DFT results

According to PBE, NaLaAl2As2 (space group Pm) has a mean distance from the Na site to its 5 nearest neighbours of 2.899 Å.